DFT results

At the spin-polarised G0W0@r2SCAN (with r2SCAN+U's spin-orbit coupling added) level, LiCrGe₂O₆ [C2/c] (start: r²SCAN) shows a QP gap E_g (G0W0/r2SCAN, with spin-orbit interaction) of 4.34 eV, an exchange splitting of the conduction band edge from G0W0 on top of r2SCAN including spin-orbit coupling of 0.20 eV and an energy of the lowest unoccupied d level above the conduction band minimum (G0W0 on r2SCAN, with SOC) of 0.00 eV.